## antifluorite (NH₄)₂ReBr₆
r2SCAN+rVV10 results
average QTAIM charge of N: -1.13 e
average QTAIM charge of H: 0.49 e
average QTAIM charge of Re: 1.49 e
average QTAIM charge of Br: -0.52 e

## Sr-Ga-Bi compound Sr₄Ga₂Bi₅ (space group No. 10)
r2SCAN+rVV10 results
average QTAIM charge of Sr: 1.39 e
average QTAIM charge of Ga: -0.47 e
average QTAIM charge of Bi: -0.92 e